GaP (gallium phosphide), Mn incorporated on the Ga sublattice, charge 0, spin 2, about C3v symmetry, nucleus: P with 3 Ga at 2.34 to 2.35 Å and 1 Mn at 2.40 Å, 2.4 Å from the atom with the most spin, mean of 3 alike; DD-PBE0 on HSE06 geometries; Voronoi spin population of the atom -0.001 electrons
4H-silicon carbide, pair made of Mg incorporated on the Si sublattice and P incorporated on the C sublattice, 4H polytype, charge +2, spin 3/2, on the quasi-cubic site of C and the quasi-cubic site of Si, about C3v symmetry, nucleus: Si with 4 C at 1.85 to 1.88 Å, 1.85 Å from the atom with the most spin, mean of 6 alike; r2SCAN on HSE06 geometries; Voronoi spin population of the atom -0.001 electrons
hafnon (hafnium silicate), Mn incorporated on the Hf sublattice, charge -1, spin 2, about C2v symmetry, nucleus: Si with 4 O at 1.63 to 1.64 Å, 3.62 Å from the atom with the most spin, mean of 2 alike; r2SCAN on HSE06 geometries; Voronoi spin population of the atom 0.004 electrons
rutile tin dioxide, pair made of Al incorporated on the Sn sublattice and F incorporated on the O sublattice, charge +1, spin 1/2, about Cs symmetry, nucleus: Sn with 6 O at 2.06 to 2.07 Å, 4.62 Å from the atom with the most spin; HSE06 hybrid DFT; Voronoi spin population of the atom 0.000 electrons
ferroelectric orthorhombic hafnium oxide, pair made of Mg incorporated on the Hf sublattice and Ta incorporated on the Hf sublattice, charge -2, spin 1/2, about C1 symmetry, nucleus: Ta with 7 O at 1.94 to 2.40 Å, part of the defect and with the most spin; r2SCAN on HSE06 geometries (remark: the electron may be partly the host's own); Voronoi spin population of the atom 0.677 electrons
GaAs (gallium arsenide), pair made of As on the Ga site and O incorporated on the As sublattice, charge 0, spin 1/2, about C3v symmetry, nucleus: Ga with 4 As at 2.45 to 2.49 Å, 6.82 Å from the atom with the most spin, mean of 6 alike; PBEsol on HSE06 geometries (remark: this charge is never the stable one; the cell is far too small for this state); Voronoi spin population of the atom 0.013 electrons
ordered Hf₀.₅Zr₀.₅O₂ in Pc, pair made of La incorporated on the Zr sublattice and Ti incorporated on the Hf sublattice, polar orthorhombic phase, Hf and Zr in alternate (001) planes, charge -2, spin 1/2, about C1 symmetry, nucleus: Hf with 7 O at 2.04 to 2.23 Å, 3.49 Å from the atom with the most spin; r2SCAN on HSE06 geometries; Voronoi spin population of the atom 0.002 electrons
AlN (aluminum nitride), pair made of C incorporated on the N sublattice and Hf incorporated on the Al sublattice, charge +1, spin 1/2, about C3v symmetry, nucleus: C with 3 Al at 1.97 Å and 1 Hf at 2.09 Å, part of the defect and with the most spin; r2SCAN on HSE06 geometries; Voronoi spin population of the atom 0.631 electrons
β-Si3N4 in P63/m, B on Si's site next to Si on N's site, charge +1, spin 1/2, on the N site with 3 Si at a mean 1.73 Å, about C1 symmetry, nucleus: Si with 4 N at 1.71 to 1.86 Å, 2.83 Å from the atom with the most spin; r2SCAN on HSE06 geometries; Voronoi spin population of the atom 0.008 electrons
baddeleyite (zirconia), Rh incorporated on the Zr sublattice, charge +1, spin 1, about C1 symmetry, nucleus: Zr with 7 O at 2.03 to 2.32 Å, 3.45 Å from the atom with the most spin; r2SCAN on HSE06 geometries; Voronoi spin population of the atom 0.001 electrons
zinc-blende InP in F-43m, Pt on In's site, charge +1, spin 1, about Cs symmetry, nucleus: In with 4 P at 2.55 to 2.60 Å, 4.13 Å from the atom with the most spin, mean of 2 alike; DD-PBE0 on HSE06 geometries (remark: the ground state is unsure); Voronoi spin population of the atom 0.024 electrons
hexagonal La2O3 in P-3m1, Sn on La's site, charge 0, spin 1/2, about C3v symmetry, nucleus: La with 7 O at 2.38 to 2.76 Å, 5.33 Å from the atom with the most spin, mean of 3 alike; DD-PBE0 on HSE06 geometries (remark: this charge is never the stable one); Voronoi spin population of the atom 0.000 electrons
alpha-quartz SiO2 in P3221, S on O's site next to a vacancy of O, charge +1, spin 1/2, about C1 symmetry, nucleus: Si with 2 O at 1.61 to 1.63 Å and 1 S at 2.10 Å, with the most spin; DD-PBE0 on HSE06 geometries (remark: this charge is never the stable one); Voronoi spin population of the atom 0.676 electrons
alpha-alumina, pair made of Zn incorporated on the Al sublattice and Zr incorporated on the Al sublattice, charge -1, spin 1/2, about C1 symmetry, nucleus: Zr with 6 O at 1.96 to 2.23 Å, part of the defect and with the most spin; HSE06 hybrid DFT; Voronoi spin population of the atom 0.703 electrons; integrated s spin density inside the atomic PAW sphere 0.059 electrons; N_p↑ − N_p↓ in the atom's PAW sphere -0.002 electrons; N_d↑ − N_d↓ in the atom's PAW sphere 0.556 electrons; f-projected spin magnetization within the atom's PAW sphere 0.001 electrons
cubic Y2O3 in Ia-3, Si on Y's site next to a vacancy of Y, charge -1, spin 1/2, on the Y site with 6 O at a mean 2.28 Å and the Y site with 6 O at a mean 2.28 Å, about C1 symmetry, nucleus: Y with 6 O at 2.20 to 2.55 Å, 2.21 Å from the atom with the most spin; PBEsol on HSE06 geometries (remark: this charge is never the stable one); Voronoi spin population of the atom -0.008 electrons
diamond cubic Si in Fd-3m, interstitial Co, charge 0, spin 1/2, about D3d symmetry, nucleus: Si with 1 Co at 2.33 Å and 4 Si at 2.33 to 2.43 Å, 2.33 Å from the atom with the most spin, mean of 6 alike; PBEsol on HSE06 geometries (remark: not HSE06's ground state; another electronic state than HSE06's; not a gapped ground state in this method); Voronoi spin population of the atom 0.028 electrons